reaction Al(CH3)2(Cp)* → Al(CH3)(Cp)* + CH3* on Al/Rh-terminated RhAl(110)
functional: rev-vdW-DF2
length of the breaking Al-C bond in the transition state: 3.23 Å
magnitude of the imaginary vibrational wavenumber at the saddle point, slab kept rigid: 89 cm⁻¹
q_Bader(ads) at the TS: -0.14 e
zero-point energy contribution to the forward activation barrier: -0.04 eV